Simulation summary

SevenNet-0 (machine-learned potential) predicts that Nb2S5 (niobium sulfide) (Pmmn) has a bulk modulus B_0 of 55 GPa.